Relaxed structures from a DFT study of these cases:
- an N vacancy with added F near the interface of pseudomorphic Al0.25Ga0.75N on GaN(0001)
- an N vacancy near the interface of pseudomorphic Al0.25Ga0.75N on GaN(0001)

They can include metastable forms and reference structures, such as a clean host or a free molecule. Learned potentials proposed many of the starting structures, and made any amorphous part.

A periodic cell (Al20FGa140N160, charge +3, net moment 2 μB), relaxed in r2SCAN:
321
Lattice="12.7344 0 0 0 11.0283 0 0 0 25.7721" pbc="T T T"
N 3.182 1.836 0.682
N 6.368 1.837 0.724
N 9.546 1.834 0.674
N 12.731 1.838 0.723
N 1.589 4.592 0.723
N 4.776 4.591 0.728
N 7.956 4.592 0.729
N 11.142 4.592 0.724
N 3.182 7.352 0.728
N 6.366 7.351 0.682
N 9.549 7.353 0.726
N 12.733 7.35 0.678
N 1.591 10.107 0.726
N 4.773 10.106 0.729
N 7.959 10.108 0.722
N 11.138 10.106 0.724
Ga 1.594 0.92 1.359
Ga 4.768 0.921 1.36
Ga 7.963 0.92 1.362
Ga 11.135 0.92 1.357
Ga -0.001 3.674 1.368
Ga 3.18 3.668 1.36
Ga 6.366 3.674 1.372
Ga 9.55 3.666 1.358
Ga 1.584 6.433 1.357
Ga 4.779 6.435 1.36
Ga 7.953 6.435 1.361
Ga 11.147 6.434 1.358
Ga 3.181 9.188 1.371
Ga 6.366 9.182 1.361
Ga 9.55 9.189 1.371
Ga 12.732 9.181 1.358
N 1.594 0.919 3.304
N 4.775 0.919 3.306
N 7.961 0.918 3.307
N 11.14 0.919 3.304
N 0.001 3.675 3.31
N 3.184 3.673 3.306
N 6.368 3.673 3.313
N 9.551 3.671 3.304
N 1.591 6.432 3.304
N 4.779 6.433 3.306
N 7.958 6.433 3.307
N 11.144 6.432 3.304
N 0 9.187 3.304
N 3.185 9.189 3.313
N 6.369 9.188 3.307
N 9.55 9.19 3.313
Ga 0.001 1.836 3.94
Ga 3.184 1.837 3.945
Ga 6.368 1.836 3.945
Ga 9.551 1.837 3.947
Ga 1.593 4.594 3.942
Ga 4.775 4.594 3.943
Ga 7.961 4.593 3.942
Ga 11.143 4.593 3.94
Ga 3.184 7.35 3.941
Ga 0.001 7.35 3.943
Ga 6.368 7.351 3.946
Ga 9.552 7.35 3.942
Ga 1.592 10.109 3.94
Ga 4.777 10.109 3.943
Ga 7.959 10.108 3.946
Ga 11.144 10.109 3.942
N 0.003 1.837 5.893
N 3.187 1.838 5.897
N 6.371 1.837 5.899
N 9.552 1.837 5.899
N 1.595 4.594 5.894
N 4.778 4.594 5.896
N 7.962 4.593 5.895
N 11.145 4.593 5.893
N 0.004 7.35 5.893
N 3.187 7.351 5.893
N 6.37 7.353 5.898
N 9.554 7.351 5.896
N 1.596 10.109 5.892
N 4.78 10.109 5.898
N 7.962 10.109 5.9
N 11.146 10.109 5.896
Ga 1.594 0.918 6.521
Ga 4.777 0.919 6.524
Ga 7.962 0.918 6.528
Ga 11.147 0.92 6.52
Ga 0.004 3.675 6.522
Ga 3.186 3.676 6.523
Ga 6.37 3.676 6.525
Ga 9.554 3.676 6.523
Ga 1.596 6.431 6.522
Ga 4.777 6.432 6.522
Ga 7.962 6.431 6.519
Ga 11.148 6.43 6.519
Ga 0.006 9.188 6.518
Ga 3.186 9.188 6.521
Ga 6.371 9.19 6.526
Ga 9.555 9.189 6.524
N 1.596 0.919 8.48
N 4.779 0.921 8.484
N 7.963 0.919 8.494
N 11.148 0.923 8.479
N 0.006 3.675 8.482
N 3.188 3.677 8.482
N 6.371 3.678 8.489
N 9.555 3.677 8.484
N 1.599 6.432 8.48
N 4.779 6.433 8.481
N 7.962 6.43 8.477
N 11.152 6.429 8.476
N 0.01 9.188 8.475
N 3.189 9.189 8.482
N 6.374 9.191 8.491
N 9.557 9.189 8.491
Ga 0.007 1.838 9.103
Ga 3.185 1.84 9.101
Ga 6.367 1.84 9.103
Ga 9.56 1.841 9.1
Ga 1.598 4.596 9.104
Ga 4.775 4.598 9.105
Ga 7.965 4.596 9.104
Ga 11.15 4.594 9.102
Ga 6.372 7.347 9.096
Ga 9.559 7.339 9.089
Ga 0.008 7.351 9.097
Ga 3.188 7.351 9.104
Ga 1.598 10.11 9.101
Ga 4.777 10.111 9.097
Ga 7.965 10.11 9.106
Ga 11.161 10.113 9.088
N 0.007 1.835 11.069
N 3.186 1.841 11.065
N 6.366 1.843 11.08
N 9.561 1.843 11.073
N 1.6 4.597 11.069
N 4.774 4.602 11.072
N 7.968 4.6 11.073
N 11.151 4.591 11.068
N 6.374 7.346 11.063
N 9.563 7.327 11.052
N 0.011 7.351 11.059
N 3.191 7.351 11.07
N 1.601 10.113 11.066
N 4.778 10.115 11.066
N 7.97 10.11 11.099
N 11.173 10.117 11.05
Ga 9.602 9.165 11.614
Ga 1.598 0.92 11.689
Ga 4.766 0.921 11.682
Ga 7.966 0.944 11.661
Ga 11.155 0.918 11.683
Ga 0.011 3.673 11.679
Ga 3.185 3.677 11.692
Ga 6.368 3.693 11.672
Ga 9.56 3.685 11.688
Ga 1.599 6.432 11.691
Ga 4.779 6.438 11.695
Ga 7.965 6.436 11.69
Ga 11.163 6.426 11.683
Ga 0.02 9.184 11.682
Ga 3.185 9.188 11.677
Ga 6.351 9.178 11.655
N 0.01 3.669 13.638
N 6.367 3.699 13.638
N 3.193 9.193 13.637
N 9.625 9.151 13.569
N 1.624 0.937 13.663
N 4.734 0.938 13.667
N 7.987 0.95 13.696
N 11.117 0.93 13.667
N 3.188 3.644 13.665
N 9.554 3.648 13.669
N 1.575 6.448 13.663
N 11.197 6.439 13.656
N 4.816 6.467 13.672
N 7.935 6.462 13.675
N 0.023 9.148 13.655
N 6.366 9.16 13.656
Ga 8.014 10.072 13.957
Ga 6.326 1.869 14.209
Al 9.578 1.852 14.223
Al 0.019 7.348 14.25
Ga 9.581 7.326 14.245
Ga 11.18 10.101 14.243
Ga 0.01 1.838 14.264
Al 3.171 1.848 14.254
Ga 1.596 4.597 14.267
Ga 4.764 4.613 14.258
Ga 7.963 4.606 14.265
Ga 11.163 4.59 14.254
Ga 3.185 7.358 14.266
Al 6.374 7.362 14.261
Ga 1.602 10.112 14.257
Ga 4.768 10.115 14.256
N 8.375 9.848 15.944
N 3.161 1.852 16.161
N 9.575 1.869 16.166
N 12.724 1.867 16.235
N 6.257 1.989 16.225
N 1.556 4.577 16.236
N 4.772 4.616 16.23
N 7.921 4.592 16.246
N 11.199 4.555 16.225
N 0.018 7.348 16.158
N 9.608 7.303 16.226
N 3.175 7.405 16.238
N 6.367 7.38 16.181
N 1.619 10.107 16.226
N 4.667 10.115 16.236
N 11.188 10.085 16.225
Ga 7.899 1.28 16.646
N 7.554 10.428 16.727
Ga 1.583 0.924 16.833
Ga 4.714 0.938 16.834
Ga 11.162 0.902 16.841
Al 0.013 3.661 16.835
Ga 3.166 3.679 16.837
Ga 9.575 3.738 16.839
Al 6.32 3.775 16.832
Ga 1.593 6.427 16.84
Ga 4.744 6.442 16.837
Ga 11.212 6.384 16.834
Ga 7.964 6.454 16.849
Ga 0.058 9.169 16.842
Al 3.126 9.195 16.841
Al 9.817 9.023 16.854
Ga 6.082 9.093 16.964
N 0 3.667 18.73
N 6.357 3.706 18.73
N 3.171 9.195 18.737
N 9.569 9.165 18.707
N 1.61 0.926 18.794
N 4.728 0.929 18.799
N 11.1 0.929 18.795
F 8.12 1.142 18.834
N 3.176 3.63 18.8
N 9.555 3.662 18.795
N 1.557 6.449 18.8
N 11.193 6.444 18.794
N 4.782 6.451 18.798
N 7.919 6.456 18.81
N 12.728 9.148 18.801
N 6.291 9.1 18.875
Ga 0.015 1.846 19.421
Al 3.129 1.841 19.419
Ga 1.579 4.595 19.421
Ga 4.726 4.625 19.432
Ga 7.958 4.601 19.438
Ga 11.179 4.603 19.429
Ga 9.578 7.292 19.436
Al 0.01 7.351 19.422
Ga 3.161 7.364 19.429
Ga 1.583 10.103 19.431
Ga 11.157 10.107 19.441
Al 9.697 1.939 19.468
Ga 6.086 2.019 19.527
Al 6.33 7.279 19.459
Ga 7.956 9.765 19.484
Ga 4.711 10.108 19.482
N 3.18 1.834 21.297
N 9.547 1.839 21.297
N 6.362 7.339 21.323
N 12.731 7.35 21.301
N 7.988 10.081 21.343
N 6.356 1.88 21.38
N 12.727 1.872 21.366
N 1.555 4.572 21.368
N 4.803 4.572 21.372
N 7.924 4.574 21.375
N 11.172 4.573 21.371
N 3.179 7.389 21.375
N 9.549 7.387 21.369
N 1.617 10.089 21.374
N 4.728 10.093 21.402
N 11.105 10.088 21.371
Ga 1.59 0.918 22
Ga 4.736 0.915 22.031
Ga 7.968 0.923 21.982
Ga 11.145 0.916 22.007
Al -0.001 3.673 21.994
Ga 3.171 3.666 21.999
Al 6.364 3.701 22.018
Ga 9.55 3.681 22.01
Ga 1.579 6.431 21.996
Ga 4.764 6.433 22.013
Ga 7.952 6.435 22.012
Ga 11.157 6.434 22.002
Ga 0.001 9.174 22
Al 3.163 9.181 22.009
Ga 6.338 9.166 22.017
Al 9.568 9.179 22.006
N 1.623 0.938 23.937
N 7.988 0.933 23.913
N 11.103 0.936 23.936
N 3.18 3.633 23.937
N 9.547 3.633 23.939
N 6.365 3.675 23.884
N 12.73 3.673 23.872
N 4.805 6.45 23.946
N 1.553 6.45 23.937
N 7.923 6.45 23.944
N 11.173 6.451 23.938
N 6.365 9.149 23.942
N 12.729 9.148 23.938
N 3.178 9.187 23.884
N 9.544 9.189 23.873
N 4.736 0.939 23.951
Al 3.175 1.839 24.571
Ga 6.366 1.841 24.562
Al 9.547 1.834 24.561
Ga 12.732 1.843 24.558
Ga 1.583 4.591 24.556
Ga 4.772 4.59 24.565
Ga 7.954 4.591 24.567
Ga 11.148 4.59 24.559
Al 6.364 7.346 24.57
Al 12.732 7.349 24.564
Ga 3.176 7.353 24.564
Ga 9.55 7.353 24.563
Ga 1.59 10.106 24.561
Ga 4.762 10.102 24.568
Ga 7.96 10.105 24.561
Ga 11.137 10.104 24.56

A periodic cell (Al20FGa140N160, charge -1), relaxed in r2SCAN:
321
Lattice="12.7344 0 0 0 11.0283 0 0 0 25.7721" pbc="T T T"
N 3.18 1.837 0.675
N 6.364 1.84 0.714
N 9.548 1.838 0.669
N 12.732 1.839 0.718
N 1.587 4.596 0.722
N 4.774 4.594 0.718
N 7.955 4.594 0.715
N 11.142 4.594 0.717
N 3.18 7.355 0.72
N 6.365 7.352 0.676
N 9.548 7.354 0.721
N 12.732 7.354 0.674
N 1.591 10.109 0.717
N 4.77 10.108 0.719
N 7.958 10.108 0.715
N 11.139 10.109 0.718
Ga 1.593 0.922 1.34
Ga 4.768 0.922 1.338
Ga 7.961 0.922 1.335
Ga 11.134 0.922 1.338
Ga 3.181 3.67 1.339
Ga 6.365 3.676 1.347
Ga 9.548 3.67 1.335
Ga 1.584 6.437 1.341
Ga 4.777 6.436 1.339
Ga 7.951 6.434 1.339
Ga 11.145 6.436 1.339
Ga 6.365 9.185 1.338
Ga 9.548 9.191 1.349
Ga 12.732 9.185 1.339
Ga 12.731 3.676 1.351
Ga 3.18 9.191 1.352
N 1.591 0.919 3.296
N 4.772 0.92 3.295
N 7.959 0.92 3.292
N 11.139 0.92 3.294
N 3.182 3.673 3.295
N 6.365 3.675 3.3
N 9.549 3.673 3.293
N 12.732 3.675 3.303
N 1.588 6.434 3.297
N 4.775 6.434 3.295
N 7.955 6.433 3.295
N 11.143 6.434 3.295
N 3.181 9.19 3.303
N 6.365 9.188 3.295
N 9.549 9.19 3.302
N 12.733 9.188 3.296
Ga 3.182 1.837 3.934
Ga 6.366 1.837 3.929
Ga 9.549 1.838 3.933
Ga 12.732 1.837 3.931
Ga 1.591 4.595 3.931
Ga 4.773 4.595 3.93
Ga 7.958 4.594 3.93
Ga 11.14 4.595 3.93
Ga 3.182 7.351 3.932
Ga 6.365 7.351 3.933
Ga 9.549 7.35 3.93
Ga 12.733 7.352 3.936
Ga 1.589 10.109 3.932
Ga 4.774 10.109 3.931
Ga 7.957 10.11 3.929
Ga 11.142 10.109 3.93
N 0 1.837 5.885
N 3.183 1.837 5.886
N 6.366 1.836 5.883
N 9.55 1.837 5.885
N 1.592 4.595 5.885
N 4.774 4.594 5.884
N 7.959 4.594 5.883
N 11.142 4.594 5.884
N 0 7.351 5.887
N 3.183 7.35 5.885
N 6.366 7.351 5.885
N 9.551 7.351 5.884
N 1.591 10.108 5.885
N 4.774 10.108 5.884
N 7.958 10.108 5.882
N 11.143 10.108 5.884
Ga 1.591 0.917 6.523
Ga 4.775 0.917 6.522
Ga 7.958 0.917 6.521
Ga 11.143 0.918 6.522
Ga 0 3.675 6.523
Ga 3.183 3.676 6.523
Ga 6.367 3.675 6.522
Ga 9.551 3.675 6.522
Ga 1.592 6.431 6.525
Ga 4.774 6.431 6.523
Ga 7.959 6.432 6.522
Ga 11.142 6.432 6.523
Ga 0 9.189 6.524
Ga 3.183 9.188 6.524
Ga 6.367 9.189 6.521
Ga 9.55 9.189 6.521
N 1.592 0.916 8.473
N 4.774 0.916 8.473
N 7.959 0.917 8.471
N 11.144 0.917 8.472
N 0.002 3.675 8.476
N 3.184 3.675 8.473
N 6.367 3.675 8.474
N 9.553 3.675 8.472
N 1.593 6.43 8.477
N 4.774 6.431 8.473
N 7.96 6.433 8.472
N 11.144 6.431 8.473
N 0.001 9.187 8.475
N 3.183 9.186 8.477
N 6.367 9.189 8.47
N 9.551 9.189 8.472
Ga 0.002 1.836 9.114
Ga 3.182 1.838 9.112
Ga 6.367 1.834 9.113
Ga 9.552 1.836 9.11
Ga 1.595 4.593 9.119
Ga 4.774 4.594 9.115
Ga 7.961 4.595 9.113
Ga 11.144 4.594 9.115
Ga 0.001 7.35 9.116
Ga 3.185 7.348 9.12
Ga 6.366 7.351 9.111
Ga 9.553 7.35 9.113
Ga 1.591 10.107 9.118
Ga 4.776 10.106 9.113
Ga 7.958 10.107 9.113
Ga 11.145 10.107 9.114
N 0.004 1.835 11.063
N 3.18 1.839 11.057
N 6.366 1.831 11.06
N 9.554 1.835 11.055
N 1.598 4.593 11.071
N 4.773 4.595 11.064
N 7.964 4.598 11.06
N 11.146 4.596 11.064
N 0.003 7.349 11.065
N 3.185 7.344 11.071
N 6.363 7.352 11.056
N 9.557 7.351 11.06
N 1.591 10.107 11.069
N 4.776 10.103 11.061
N 7.957 10.106 11.061
N 11.148 10.105 11.062
Ga 1.594 0.918 11.713
Ga 4.768 0.913 11.7
Ga 7.962 0.916 11.705
Ga 11.146 0.916 11.702
Ga 0.003 3.674 11.704
Ga 3.189 3.672 11.718
Ga 6.369 3.674 11.694
Ga 9.554 3.673 11.706
Ga 1.592 6.43 11.717
Ga 4.78 6.428 11.718
Ga 7.959 6.441 11.7
Ga 11.145 6.432 11.713
Ga 0.001 9.185 11.714
Ga 3.184 9.185 11.704
Ga 6.367 9.187 11.711
Ga 9.552 9.19 11.7
N 4.723 0.923 13.64
N 11.126 0.928 13.646
N 0.005 3.674 13.645
N 6.374 3.672 13.627
N 7.93 6.475 13.641
N 3.181 9.18 13.646
N 9.554 9.193 13.641
N 1.621 0.932 13.667
N 7.992 0.933 13.651
N 3.192 3.638 13.673
N 9.557 3.64 13.651
N 1.563 6.445 13.672
N 4.811 6.443 13.673
N 11.176 6.45 13.667
N 0.002 9.148 13.669
N 6.365 9.157 13.664
Ga 0 1.835 14.291
Al 3.182 1.833 14.276
Ga 6.35 1.824 14.263
Al 9.562 1.831 14.259
Ga 1.599 4.588 14.297
Ga 4.797 4.581 14.311
Ga 7.963 4.616 14.264
Ga 11.143 4.591 14.293
Al 0.002 7.347 14.28
Ga 3.189 7.343 14.297
Al 6.369 7.356 14.277
Ga 9.552 7.356 14.289
Ga 1.593 10.104 14.291
Ga 4.771 10.106 14.29
Ga 7.96 10.112 14.292
Ga 11.144 10.109 14.29
N 9.609 1.804 16.118
N 3.165 1.835 16.168
N 6.285 1.804 16.168
N 0.01 1.873 16.245
N 11.194 4.583 16.241
N 7.948 4.681 16.168
N 0.008 7.348 16.172
N 6.357 7.367 16.168
N 9.569 7.404 16.242
N 1.623 10.086 16.246
N 4.728 10.071 16.242
N 7.991 10.075 16.242
N 11.123 10.083 16.245
N 1.575 4.572 16.25
N 4.842 4.555 16.262
N 3.187 7.373 16.25
Ga 4.746 0.905 16.836
Ga 7.957 0.925 16.849
Ga 11.144 0.92 16.84
Ga 9.546 3.674 16.849
Ga 7.957 6.465 16.836
Al 3.18 9.176 16.848
Ga 1.595 0.921 16.853
Al 6.45 3.627 16.89
Al 0.007 3.675 16.85
Ga 3.208 3.665 16.858
Ga 1.589 6.428 16.855
Ga 4.795 6.416 16.857
Ga 11.152 6.434 16.854
Ga 0.002 9.177 16.853
Ga 6.362 9.187 16.854
Al 9.555 9.195 16.851
F 7.907 2.786 17.574
N 0.01 3.68 18.744
N 3.175 9.197 18.742
N 9.555 9.173 18.745
N 1.619 0.942 18.813
N 4.733 0.936 18.806
N 11.106 0.939 18.807
N 3.163 3.64 18.818
N 6.265 3.732 18.838
N 1.555 6.457 18.816
N 4.787 6.466 18.819
N 7.922 6.454 18.807
N 11.189 6.465 18.813
N 6.354 9.135 18.815
N 0 9.159 18.813
N 7.986 0.843 18.872
N 9.628 3.687 18.872
Al 3.181 1.842 19.413
Ga 6.367 1.849 19.416
Al 9.536 1.844 19.406
Ga 12.725 1.85 19.411
Ga 1.581 4.593 19.417
Ga 7.948 4.584 19.417
Ga 11.18 4.613 19.442
Al 6.358 7.341 19.413
Ga 9.552 7.346 19.411
Al 0.001 7.363 19.415
Ga 3.176 7.371 19.415
Ga 1.593 10.114 19.413
Ga 4.769 10.108 19.41
Ga 7.96 10.062 19.441
Ga 11.128 10.109 19.41
Ga 4.728 4.619 19.456
N 3.179 1.841 21.308
N 9.546 1.838 21.309
N 6.359 7.347 21.31
N -0.001 7.359 21.309
N 6.36 1.873 21.389
N 12.729 1.88 21.377
N 1.554 4.58 21.382
N 4.781 4.59 21.416
N 7.923 4.579 21.389
N 11.189 4.588 21.405
N 3.176 7.397 21.38
N 9.551 7.386 21.378
N 1.62 10.095 21.376
N 4.738 10.09 21.377
N 7.987 10.068 21.404
N 11.104 10.091 21.376
Ga 1.593 0.927 21.974
Ga 4.765 0.923 21.976
Ga 7.96 0.916 21.966
Ga 11.129 0.925 21.972
Al 0 3.678 21.988
Ga 3.171 3.669 21.99
Al 6.356 3.68 21.971
Ga 9.551 3.673 21.967
Ga 1.581 6.44 21.978
Ga 4.771 6.445 21.989
Ga 7.949 6.436 21.977
Ga 11.15 6.443 21.985
Al 3.178 9.195 21.977
Ga 6.358 9.176 21.983
Al 9.55 9.183 21.984
Ga 12.73 9.188 21.975
N 1.622 0.94 23.936
N 4.734 0.939 23.939
N 7.991 0.938 23.934
N 11.105 0.939 23.935
N 3.175 3.634 23.948
N 9.549 3.637 23.935
N 0 3.675 23.882
N 6.362 3.677 23.873
N 1.553 6.455 23.939
N 4.805 6.459 23.948
N 7.92 6.456 23.94
N 11.175 6.457 23.945
N 6.36 9.149 23.943
N 3.178 9.192 23.874
N 9.551 9.188 23.879
N 12.732 9.152 23.936
Al 3.179 1.837 24.547
Ga 6.364 1.843 24.528
Al 9.546 1.839 24.538
Ga 12.73 1.841 24.535
Ga 1.584 4.595 24.541
Ga 4.775 4.594 24.533
Ga 7.952 4.592 24.529
Ga 11.142 4.593 24.532
Ga 3.178 7.36 24.538
Al 6.364 7.353 24.549
Ga 9.547 7.356 24.538
Al 12.732 7.355 24.546
Ga 1.591 10.109 24.534
Ga 4.767 10.108 24.536
Ga 7.959 10.107 24.53
Ga 11.136 10.109 24.535

A periodic cell (Al20FGa140N160, charge -1), relaxed in r2SCAN:
321
Lattice="12.7344 0 0 0 11.0283 0 0 0 25.7721" pbc="T T T"
N 0.007 1.844 0.725
N 3.183 1.841 0.676
N 6.368 1.841 0.711
N 9.555 1.839 0.667
N 1.593 4.596 0.712
N 4.778 4.596 0.712
N 7.959 4.598 0.71
N 11.149 4.597 0.714
N 0.004 7.352 0.668
N 3.185 7.354 0.712
N 6.365 7.356 0.673
N 9.557 7.357 0.719
N 1.596 10.109 0.716
N 4.774 10.107 0.721
N 7.963 10.108 0.716
N 11.145 10.105 0.724
Ga 1.6 0.922 1.339
Ga 4.773 0.924 1.331
Ga 7.966 0.925 1.327
Ga 11.14 0.923 1.331
Ga 0.003 3.68 1.348
Ga 3.186 3.674 1.334
Ga 6.37 3.677 1.339
Ga 9.552 3.672 1.326
Ga 1.589 6.436 1.332
Ga 4.781 6.437 1.333
Ga 7.956 6.438 1.329
Ga 11.151 6.437 1.334
Ga 0.004 9.183 1.337
Ga 3.185 9.189 1.347
Ga 6.369 9.187 1.337
Ga 9.552 9.192 1.35
N 1.596 0.92 3.296
N 4.775 0.922 3.291
N 7.962 0.922 3.289
N 11.143 0.922 3.292
N 0.002 3.679 3.301
N 3.185 3.676 3.292
N 6.368 3.678 3.296
N 9.553 3.676 3.288
N 1.592 6.436 3.291
N 4.778 6.436 3.292
N 7.959 6.437 3.29
N 11.147 6.436 3.293
N 0.003 9.189 3.294
N 3.184 9.191 3.301
N 6.369 9.191 3.295
N 9.552 9.193 3.303
Ga 0.001 1.839 3.925
Ga 3.186 1.84 3.929
Ga 6.369 1.839 3.922
Ga 9.552 1.84 3.925
Ga 1.595 4.598 3.926
Ga 4.777 4.597 3.924
Ga 7.961 4.597 3.921
Ga 11.142 4.597 3.924
Ga 0.002 7.353 3.93
Ga 3.185 7.352 3.926
Ga 6.369 7.354 3.928
Ga 9.552 7.353 3.925
Ga 1.593 10.11 3.928
Ga 4.777 10.112 3.925
Ga 7.96 10.113 3.925
Ga 11.145 10.112 3.925
N 0.001 1.84 5.881
N 3.185 1.841 5.883
N 6.368 1.84 5.879
N 9.552 1.84 5.881
N 1.593 4.598 5.882
N 4.776 4.598 5.88
N 7.96 4.597 5.878
N 11.143 4.598 5.881
N 0.001 7.354 5.884
N 3.184 7.354 5.882
N 6.368 7.354 5.882
N 9.552 7.354 5.881
N 1.593 10.111 5.883
N 4.776 10.112 5.881
N 7.96 10.112 5.881
N 11.144 10.112 5.881
Ga 1.592 0.921 6.517
Ga 4.777 0.921 6.516
Ga 7.959 0.922 6.516
Ga 11.143 0.921 6.516
Ga 0.001 3.678 6.516
Ga 3.185 3.679 6.517
Ga 6.368 3.678 6.515
Ga 9.551 3.679 6.515
Ga 1.593 6.435 6.518
Ga 4.776 6.435 6.516
Ga 7.96 6.435 6.515
Ga 11.143 6.435 6.516
Ga 0.001 9.193 6.518
Ga 3.184 9.192 6.518
Ga 6.368 9.193 6.516
Ga 9.552 9.193 6.515
N 1.591 0.921 8.469
N 4.775 0.922 8.469
N 7.959 0.922 8.468
N 11.143 0.922 8.468
N 0 3.679 8.471
N 3.183 3.679 8.469
N 6.367 3.679 8.47
N 9.551 3.679 8.468
N 1.592 6.436 8.47
N 4.774 6.436 8.469
N 7.959 6.436 8.467
N 11.143 6.436 8.469
N 0 9.194 8.47
N 3.183 9.193 8.472
N 6.367 9.193 8.468
N 9.551 9.193 8.47
Ga 0 1.839 9.108
Ga 3.183 1.841 9.106
Ga 6.367 1.839 9.107
Ga 9.551 1.841 9.105
Ga 1.593 4.599 9.108
Ga 4.774 4.599 9.107
Ga 7.96 4.599 9.106
Ga 11.142 4.599 9.108
Ga 0.001 7.356 9.107
Ga 3.183 7.354 9.109
Ga 6.367 7.355 9.104
Ga 9.551 7.354 9.106
Ga 1.591 10.113 9.111
Ga 4.776 10.113 9.108
Ga 7.958 10.112 9.107
Ga 11.144 10.113 9.108
N 0 1.838 11.059
N 3.182 1.841 11.055
N 6.365 1.838 11.058
N 9.551 1.841 11.053
N 1.594 4.601 11.059
N 4.771 4.6 11.059
N 7.961 4.6 11.057
N 11.141 4.601 11.059
N 0.001 7.358 11.056
N 3.182 7.354 11.061
N 6.366 7.355 11.052
N 9.551 7.353 11.057
N 1.589 10.115 11.063
N 4.776 10.114 11.059
N 7.956 10.112 11.059
N 11.146 10.114 11.059
Ga 1.592 0.924 11.707
Ga 4.771 0.923 11.703
Ga 7.959 0.922 11.7
Ga 11.141 0.923 11.703
Ga 0.001 3.678 11.69
Ga 3.182 3.677 11.702
Ga 6.366 3.679 11.689
Ga 9.551 3.678 11.7
Ga 1.589 6.438 11.705
Ga 4.776 6.439 11.701
Ga 7.957 6.438 11.701
Ga 11.144 6.44 11.701
Ga -0.001 9.193 11.707
Ga 3.182 9.194 11.695
Ga 6.364 9.19 11.7
Ga 9.552 9.193 11.69
N 0.003 3.677 13.63
N 6.364 3.681 13.628
N 3.18 9.195 13.638
N 9.555 9.192 13.629
N 1.619 0.941 13.662
N 4.739 0.939 13.656
N 7.988 0.937 13.652
N 11.111 0.94 13.655
N 3.179 3.642 13.654
N 9.552 3.646 13.651
N 1.559 6.456 13.66
N 4.803 6.457 13.654
N 7.927 6.457 13.653
N 11.175 6.46 13.652
N 6.361 9.155 13.652
N 12.733 9.161 13.662
Al 3.18 1.842 14.27
Ga 6.364 1.841 14.275
Al 9.549 1.842 14.261
Ga 12.729 1.842 14.288
Ga 1.59 4.598 14.282
Ga 4.77 4.601 14.272
Ga 7.957 4.6 14.275
Ga 11.149 4.603 14.269
Al -0.001 7.359 14.27
Ga 3.183 7.357 14.284
Al 6.365 7.354 14.267
Ga 9.551 7.355 14.281
Ga 1.59 10.115 14.287
Ga 4.774 10.113 14.283
Ga 7.958 10.104 14.269
Ga 11.139 10.116 14.288
N 9.546 1.843 16.142
N 3.178 1.842 16.16
N 6.361 1.876 16.218
N 12.726 1.878 16.239
N 1.562 4.584 16.233
N 4.792 4.588 16.213
N 7.926 4.583 16.217
N 11.194 4.593 16.206
N 0.002 7.364 16.16
N 3.181 7.396 16.235
N 6.363 7.351 16.155
N 9.553 7.386 16.23
N 1.62 10.099 16.238
N 4.742 10.094 16.233
N 7.988 10.069 16.206
N 11.107 10.101 16.239
Ga 4.769 0.928 16.847
Ga 7.962 0.903 16.818
Al 0.001 3.682 16.839
Ga 3.183 3.673 16.845
Al 6.355 3.685 16.822
Ga 9.568 3.684 16.817
Ga 1.584 6.443 16.845
Ga 4.779 6.439 16.844
Ga 7.952 6.436 16.846
Ga 11.152 6.441 16.843
Al 3.181 9.197 16.843
Ga 6.365 9.181 16.843
Al 9.549 9.188 16.839
Ga 1.591 0.931 16.851
Ga 11.115 0.938 16.866
Ga 12.729 9.194 16.851
N 7.972 0.837 18.723
N 0.018 3.681 18.728
N 6.309 3.712 18.678
N 9.632 3.708 18.723
N 3.175 9.196 18.732
N 9.56 9.177 18.728
N 1.611 0.945 18.804
N 4.722 0.935 18.796
N 11.074 0.962 18.817
N 3.172 3.64 18.799
N 1.558 6.46 18.801
N 4.797 6.462 18.799
N 7.924 6.47 18.796
N 11.191 6.474 18.796
N 6.349 9.138 18.796
N 12.731 9.169 18.805
Al 3.176 1.84 19.408
Ga 6.372 1.842 19.404
Al 9.468 1.888 19.448
Ga 12.71 1.851 19.413
Ga 1.588 4.595 19.408
Ga 4.773 4.597 19.395
Ga 7.961 4.59 19.404
Ga 11.171 4.611 19.391
Al 6.362 7.35 19.408
Al 0.003 7.368 19.406
Ga 3.181 7.367 19.407
Ga 9.555 7.357 19.409
Ga 1.593 10.116 19.41
Ga 4.766 10.111 19.408
Ga 7.96 10.08 19.39
Ga 11.123 10.129 19.412
F 8.01 2.73 20.131
N 3.173 1.836 21.299
N 0.008 7.347 21.297
N 6.362 7.371 21.3
N 6.29 1.829 21.428
N 9.652 1.783 21.392
N 0.02 1.876 21.374
N 1.563 4.574 21.369
N 4.81 4.578 21.363
N 11.184 4.58 21.362
N 7.931 4.673 21.428
N 3.183 7.385 21.368
N 9.563 7.41 21.37
N 1.627 10.088 21.372
N 4.728 10.08 21.369
N 7.995 10.09 21.362
N 11.13 10.079 21.374
Ga 1.602 0.923 21.972
Ga 4.736 0.904 21.997
Ga 7.971 0.933 21.971
Ga 11.189 0.897 22.011
Al 0.001 3.674 21.969
Ga 3.191 3.666 21.966
Al 6.38 3.672 21.962
Ga 9.549 3.666 21.971
Ga 1.588 6.431 21.967
Ga 4.79 6.436 21.965
Ga 11.148 6.436 21.965
Ga 7.956 6.483 21.995
Ga 0.007 9.172 21.97
Al 3.181 9.181 21.972
Ga 6.365 9.198 21.966
Al 9.559 9.204 21.97
N 1.631 0.937 23.936
N 7.996 0.938 23.942
N 3.187 3.634 23.931
N 9.557 3.641 23.942
N 0.004 3.675 23.869
N 6.37 3.678 23.87
N 1.56 6.45 23.93
N 4.814 6.455 23.93
N 11.181 6.456 23.93
N 0.007 9.145 23.934
N 3.183 9.186 23.869
N 6.366 9.157 23.932
N 9.557 9.198 23.87
N 4.726 0.929 23.959
N 11.134 0.928 23.97
N 7.928 6.478 23.958
Ga 0.011 1.844 24.542
Al 3.182 1.838 24.548
Ga 6.365 1.841 24.519
Al 9.56 1.836 24.531
Ga 1.592 4.591 24.526
Ga 4.785 4.593 24.524
Ga 7.959 4.602 24.518
Ga 11.149 4.595 24.528
Al 0.004 7.349 24.537
Ga 3.186 7.353 24.527
Al 6.367 7.362 24.544
Ga 9.558 7.366 24.535
Ga 1.598 10.106 24.53
Ga 4.77 10.103 24.537
Ga 7.965 10.11 24.529
Ga 11.148 10.101 24.542
